Computed values

- reaction Rh(acac)(CO)2* + H* → Rh(CO)2* + Hacac* on Rh(211) precovered with 11.2 H per nm², 1.78 nm² cell, Hacac: acetylacetone (enol), acac: acetylacetonate: harmonic transition-state theory on RPBE//rev-vdW-DF2 (remark: the barrier may be too low, as DFT didn't follow the whole path; DFT didn't follow the whole path; may be too fast, as any rise to the separated fragments isn't counted) log10(k$_{f}$/s⁻¹) at 200 °C, per site at unit coverages 10.4, log10(k$_{f}$/s⁻¹) at 300 °C, per site at unit coverages 10.9, log10(k$_{f}$/s⁻¹) at 400 °C, per site at unit coverages 11.3
- reaction Ru(acac)2(CO)$_{2}$* → Ru(CH$_{3}$C(O)CHC(CH$_{2}$)O)(acac)(CO)$_{2}$* + H* on Ru(10-15) precovered with 5.9 Al per nm², 1.69 nm² cell, acac: acetylacetonate: harmonic transition-state theory on RPBE//rev-vdW-DF2 (remark: may be too fast, as any rise to the separated fragments isn't counted) log10 of the rate constant of the forward reaction in s⁻¹ at 200 °C 6.3, log10 of the rate constant of the forward reaction in s⁻¹ at 300 °C 7.4, log10 of the rate constant of the forward reaction in s⁻¹ at 400 °C 8.1, log10 of the reactive sticking coefficient at 300 °C -0.1
- dissociation of adsorbed AlH(CH$_{3}$O) into Al(CH$_{3}$O)* and H* on Al-terminated ZrAl$_{3}$(110) (D0₂₃ structure): harmonic transition-state theory on r2SCAN+rVV10//rev-vdW-DF2 (remark: the same calculation in rev-vdW-DF2 missed its lab check on barriers) log10 of the rate constant of the forward reaction in s⁻¹ at 200 °C 5.7, log10 of the rate constant of the forward reaction in s⁻¹ at 300 °C 7.0, log10 of the rate constant of the forward reaction in s⁻¹ at 400 °C 7.8, log10 of the site-normalized backward rate constant in s⁻¹ at unit coverages, 300 °C 10.6
- dissociation of adsorbed HBr into Br* and H* on Mo(321) at a Br precoverage of 7.2 nm⁻², 1.11 nm² cell: harmonic transition-state theory on rev-vdW-DF2 (remark: this method missed its lab check on clean surfaces' barriers; the saddle is mainly another motion than the bond's breaking) log10 of the rate constant of the forward reaction in s⁻¹ at 200 °C 12.0, log10 of the rate constant of the forward reaction in s⁻¹ at 300 °C 12.2, log10 of the rate constant of the forward reaction in s⁻¹ at 400 °C 12.3, log10 of the site-normalized backward rate constant in s⁻¹ at unit coverages, 300 °C -5.3
- reaction Ni(tmeda)Cl2* → NiCl2* + tmeda* on Ni/Si-terminated NiSi(111) precovered with 5.2 Cl per nm², 1.54 nm² cell, tmeda: tetramethylethylenediamine: harmonic transition-state theory on RPBE//rev-vdW-DF2 (remark: the layer rearranges into a higher form than its reference, and a lower one may exist; the search may have missed a lower arrangement of the layer; the path may rise further; only an estimate, as no saddle converged; may be too fast, as any rise to the separated fragments isn't counted; may be bound too weakly, as this method favours another spin; the reactant is unbound in this method, so this means little) log10 of the rate constant of the forward reaction in s⁻¹ at 200 °C 5.1, log10 of the rate constant of the forward reaction in s⁻¹ at 300 °C 6.3, log10 of the rate constant of the forward reaction in s⁻¹ at 400 °C 7.2
- *CH$_{3}$C(CH$_{2}$)CH$_{3}$ → *CH$_{3}$C(CH)CH$_{3}$ + *H on Mo$_{5}$Si$_{3}$(110) (Si-terminated): harmonic transition-state theory on optB88-vdW//rev-vdW-DF2 (remark: the same calculation in rev-vdW-DF2 missed its lab check on barriers) log10 of the rate constant of the forward reaction in s⁻¹ at 200 °C 5.3, log10 of the rate constant of the forward reaction in s⁻¹ at 300 °C 6.6, log10 of the rate constant of the forward reaction in s⁻¹ at 400 °C 7.5, log10 of the site-normalized backward rate constant in s⁻¹ at unit coverages, 300 °C 7.7, log10 of the reactive sticking coefficient at 300 °C -0.2
- reaction Al(Me-amd)Cl2* → Al(Me-amd)Cl* + Cl* on Al/Cu-terminated η2-CuAl(001) (axes b < c < a), Me-amd: N,N'-dimethylacetamidinate: harmonic transition-state theory on optB88-vdW//rev-vdW-DF2 (remark: the same calculation in rev-vdW-DF2 missed its lab check on barriers) log10 of the rate constant of the forward reaction in s⁻¹ at 200 °C 10.1, log10 of the rate constant of the forward reaction in s⁻¹ at 300 °C 10.5, log10 of the rate constant of the forward reaction in s⁻¹ at 400 °C 10.8, log10 of the site-normalized backward rate constant in s⁻¹ at unit coverages, 300 °C 5.3, log10 of the reactive sticking coefficient at 300 °C 0.0
- surface reaction RuCl4* → RuCl3* + Cl* on CsCl-type RuSi (110), Ru/Si-terminated, carrying 14.4 Si per nm² beforehand, lateral cell area: 0.97 nm²: harmonic transition-state theory on optB88-vdW//rev-vdW-DF2 (remark: the same calculation in rev-vdW-DF2 missed its lab check on clean surfaces' barriers; no saddle was found on the path; further bonds break past the saddle) log10 of the rate constant of the forward reaction in s⁻¹ at 200 °C -16.9, log10 of the rate constant of the forward reaction in s⁻¹ at 300 °C -11.3, log10 of the rate constant of the forward reaction in s⁻¹ at 400 °C -7.4, log10 of the reactive sticking coefficient at 300 °C 0.0
- the reaction Co(CH3C(O)CC(CH3)O)(acac)* → Co(acac)* + CH3C(O)CC(CH3)O* on Co/Si-terminated CoSi2(110), acac: acetylacetonate: harmonic transition-state theory on rev-vdW-DF2 (remark: this method missed its lab check on barriers; the barrier may be too low, as DFT didn't follow the whole path; the barrier may be far too high, as the path may not begin at the reactant's lowest pose) log10 of the rate constant of the forward reaction in s⁻¹ at 200 °C 6.7, log10 of the rate constant of the forward reaction in s⁻¹ at 300 °C 7.6, log10 of the rate constant of the forward reaction in s⁻¹ at 400 °C 8.3
- the reaction Cu(P(CH3)3)(Cp)* + H* → Cu(P(CH3)3)* + CpH* on Cu(111): harmonic transition-state theory on optB88-vdW//rev-vdW-DF2 (remark: the same calculation in rev-vdW-DF2 missed its lab check on barriers; only an estimate, as no saddle converged) log10(k$_{f}$/s⁻¹) at 200 °C, per site at unit coverages 5.8, log10(k$_{f}$/s⁻¹) at 300 °C, per site at unit coverages 7.2, log10(k$_{f}$/s⁻¹) at 400 °C, per site at unit coverages 8.1, log10 of the site-normalized backward rate constant in s⁻¹ at unit coverages, 300 °C 9.6
- bond scission in Ta(CH$_{3}$OH)(CH$_{3}$O)$_{2}$N* to give Ta(CH$_{3}$O)$_{2}$N* and CH$_{3}$OH* on the N-terminated ε-TaN(10-11) slab: harmonic transition-state theory on rev-vdW-DF2 (remark: this method missed its lab check on barriers; the barrier may be too low, as DFT didn't follow the whole path) log10 of the rate constant of the forward reaction in s⁻¹ at 200 °C 10.3, log10 of the rate constant of the forward reaction in s⁻¹ at 300 °C 10.8, log10 of the rate constant of the forward reaction in s⁻¹ at 400 °C 11.2, log10 of the site-normalized backward rate constant in s⁻¹ at unit coverages, 300 °C 5.4
- step in which adsorbed AlCl2 and adsorbed NiCl2 react to give adsorbed AlCl3 and adsorbed NiCl on Al-terminated Ni2Al3(10-11): harmonic transition-state theory on RPBE//rev-vdW-DF2 (remark: the path may rise further; only an estimate, as no saddle converged) log10(k$_{f}$/s⁻¹) at 200 °C, per site at unit coverages 2.3, log10(k$_{f}$/s⁻¹) at 300 °C, per site at unit coverages 4.0, log10(k$_{f}$/s⁻¹) at 400 °C, per site at unit coverages 5.2, log10 of the site-normalized backward rate constant in s⁻¹ at unit coverages, 300 °C 2.2
- CH$_{2}$CC(O)O* → CHCC(O)O* + H* on Ir(100): harmonic transition-state theory on RPBE//rev-vdW-DF2 log10 of the rate constant of the forward reaction in s⁻¹ at 200 °C 8.9, log10 of the rate constant of the forward reaction in s⁻¹ at 300 °C 9.7, log10 of the rate constant of the forward reaction in s⁻¹ at 400 °C 10.2, log10 of the site-normalized backward rate constant in s⁻¹ at unit coverages, 300 °C 7.1
- SiBrI$_{2}$(ads) → SiI$_{2}$(ads) + Br(ads) on clean Si-terminated ZrSi$_{2}$(021), axes c < a < b: harmonic transition-state theory on r2SCAN+rVV10//rev-vdW-DF2 (remark: the same calculation in rev-vdW-DF2 missed its lab check on barriers) log10 of the rate constant of the forward reaction in s⁻¹ at 200 °C 5.9, log10 of the rate constant of the forward reaction in s⁻¹ at 300 °C 7.1, log10 of the rate constant of the forward reaction in s⁻¹ at 400 °C 8.0, log10 of the site-normalized backward rate constant in s⁻¹ at unit coverages, 300 °C -0.6
- surface reaction Si$_{2}$Cl$_{6}$* → SiCl$_{2}$SiCl$_{3}$* + Cl* on nickel-terminated δ-Ni$_{2}$Si(100) (axes b < a < c) precovered with 13.4 silicon atoms/nm², 1.05 nm² cell: harmonic transition-state theory on optB88-vdW//rev-vdW-DF2 (remark: the same calculation in rev-vdW-DF2 missed its lab check on clean surfaces' barriers; the saddle is mainly another motion than the bond's breaking; may be too fast, as any rise to the separated fragments isn't counted) log10 of the rate constant of the forward reaction in s⁻¹ at 200 °C 7.2, log10 of the rate constant of the forward reaction in s⁻¹ at 300 °C 8.0, log10 of the rate constant of the forward reaction in s⁻¹ at 400 °C 8.6, log10 of the reactive sticking coefficient at 300 °C -2.7
- elementary step TaCl$_{5}$(ads) + Si(ads) → TaCl$_{4}$(ads) + SiCl(ads) on Si-terminated TaSi$_{2}$(10-12) at a precoverage of 11.8 Si nm⁻², 1.53 nm² cell: harmonic transition-state theory on rev-vdW-DF2 (remark: this method missed its lab check on clean surfaces' barriers; a ligand has nearly left the adsorbed molecule; the surface itself rearranges; may be too fast, as any rise to the separated fragments isn't counted) log10(k$_{f}$/s⁻¹) at 200 °C, per site at unit coverages 5.6, log10(k$_{f}$/s⁻¹) at 300 °C, per site at unit coverages 6.9, log10(k$_{f}$/s⁻¹) at 400 °C, per site at unit coverages 7.8
- the reaction Al(CH3)2Cl* → Al(CH3)2* + Cl* on Al-terminated RuAl(100) precovered with 13.0 F per nm², 1.07 nm² cell: harmonic transition-state theory on rev-vdW-DF2 (remark: this method missed its lab check on clean surfaces' barriers; the surface itself rearranges; the layer rearranges into a higher form than its reference, and a lower one may exist; an adsorbed state may be short-lived; may be too fast, as any rise to the separated fragments isn't counted) log10 of the rate constant of the forward reaction in s⁻¹ at 200 °C 7.8, log10 of the rate constant of the forward reaction in s⁻¹ at 300 °C 8.6, log10 of the rate constant of the forward reaction in s⁻¹ at 400 °C 9.1
- the reaction MoNBr2* + H* → MoNBr* + HBr* on Mo/N-terminated β-Mo2N(001): harmonic transition-state theory on RPBE//rev-vdW-DF2 (remark: no saddle, and the path may rise further) log10(k$_{f}$/s⁻¹) at 200 °C, per site at unit coverages -11.0, log10(k$_{f}$/s⁻¹) at 300 °C, per site at unit coverages -6.7, log10(k$_{f}$/s⁻¹) at 400 °C, per site at unit coverages -3.6, log10 of the site-normalized backward rate constant in s⁻¹ at unit coverages, 300 °C 7.2
- MoBr$_{2}$* → MoBr* + Br* on the Mo/Si-terminated (110) surface of tetragonal MoSi$_{2}$: harmonic transition-state theory on RPBE//rev-vdW-DF2 log10 of the rate constant of the forward reaction in s⁻¹ at 200 °C 1.8, log10 of the rate constant of the forward reaction in s⁻¹ at 300 °C 3.7, log10 of the rate constant of the forward reaction in s⁻¹ at 400 °C 5.1, log10 of the site-normalized backward rate constant in s⁻¹ at unit coverages, 300 °C 6.2
- bond cleavage in AlCl3* yielding AlCl2* and Cl* on the Al/Ni-terminated (110) facet of NiAl decorated with Ni adatoms at 22.4 nm⁻², lateral cell area: 0.94 nm²: harmonic transition-state theory on rev-vdW-DF2 (remark: this method missed its lab check on clean surfaces' barriers; the surface itself rearranges; the program warned about an electronic state; the layer rearranges into a higher form than its reference, and a lower one may exist; may be too fast, as any rise to the separated fragments isn't counted) log10 of the rate constant of the forward reaction in s⁻¹ at 200 °C 10.5, log10 of the rate constant of the forward reaction in s⁻¹ at 300 °C 10.9, log10 of the rate constant of the forward reaction in s⁻¹ at 400 °C 11.2
- Cl abstraction from adsorbed AlCpCl2, giving adsorbed AlCpCl and adsorbed Cl, on Al/Co-terminated CoAl(110): harmonic transition-state theory on RPBE//rev-vdW-DF2 (remark: an adsorbate's ring lies on the surface, and has nearly left its metal) log10 of the rate constant of the forward reaction in s⁻¹ at 200 °C 11.3, log10 of the rate constant of the forward reaction in s⁻¹ at 300 °C 11.6, log10 of the rate constant of the forward reaction in s⁻¹ at 400 °C 11.7, log10 of the site-normalized backward rate constant in s⁻¹ at unit coverages, 300 °C 10.1
- the reaction H2O* → OH* + H* on Al/Cu-terminated θ-CuAl2(101): harmonic transition-state theory on rev-vdW-DF2 (remark: this method missed its lab check on barriers) log10 of the rate constant of the forward reaction in s⁻¹ at 200 °C 10.1, log10 of the rate constant of the forward reaction in s⁻¹ at 300 °C 10.5, log10 of the rate constant of the forward reaction in s⁻¹ at 400 °C 10.9, log10 of the site-normalized backward rate constant in s⁻¹ at unit coverages, 300 °C 2.3, log10 of the reactive sticking coefficient at 300 °C -0.6
- reaction Ni(tmeda)(CH3)Cl* → Ni(tmeda)Cl* + CH3* on Ni(111), tmeda: tetramethylethylenediamine: harmonic transition-state theory on RPBE//rev-vdW-DF2 (remark: the barrier may be far too high, as the path may not begin at the reactant's lowest pose; the saddle is mainly another motion than the bond's breaking; further bonds break past the saddle) log10 of the rate constant of the forward reaction in s⁻¹ at 200 °C 5.1, log10 of the rate constant of the forward reaction in s⁻¹ at 300 °C 6.4, log10 of the rate constant of the forward reaction in s⁻¹ at 400 °C 7.3, log10 of the site-normalized backward rate constant in s⁻¹ at unit coverages, 300 °C -2.5
- Ti(CH$_{3}$)Cl$_{3}$* + H* -> Ti(CH$_{3}$)Cl$_{2}$* + HCl* on Si/Ti-terminated C54 TiSi$_{2}$ (131) (lattice parameters a < b < c): harmonic transition-state theory on RPBE//rev-vdW-DF2 (remark: the path's real top is probably higher; probably too high; only an estimate, as no saddle converged; a reactant or product has no intact minimum) log10(k$_{f}$/s⁻¹) at 200 °C, per site at unit coverages -8.2, log10(k$_{f}$/s⁻¹) at 300 °C, per site at unit coverages -4.1, log10(k$_{f}$/s⁻¹) at 400 °C, per site at unit coverages -1.3
- CH$_{2}$CHCH* + O* → CH$_{2}$CHC* + OH* step on the (111) surface of Pt: harmonic transition-state theory on optB88-vdW//rev-vdW-DF2 (remark: the same calculation in rev-vdW-DF2 missed its lab check on barriers) log10(k$_{f}$/s⁻¹) at 200 °C, per site at unit coverages -0.5, log10(k$_{f}$/s⁻¹) at 300 °C, per site at unit coverages 1.9, log10(k$_{f}$/s⁻¹) at 400 °C, per site at unit coverages 3.7, log10 of the site-normalized backward rate constant in s⁻¹ at unit coverages, 300 °C 1.3
- C$_{2}$H$_{4}$_ads → 2 CH$_{2}$_ads on HfSi(210) (Si termination, b < c < a): harmonic transition-state theory on r2SCAN+rVV10//rev-vdW-DF2 (remark: the same calculation in rev-vdW-DF2 missed its lab check on barriers) log10 of the rate constant of the forward reaction in s⁻¹ at 200 °C -0.8, log10 of the rate constant of the forward reaction in s⁻¹ at 300 °C 1.4, log10 of the rate constant of the forward reaction in s⁻¹ at 400 °C 2.9, log10 of the site-normalized backward rate constant in s⁻¹ at unit coverages, 300 °C -3.3, log10 of the reactive sticking coefficient at 300 °C -6.7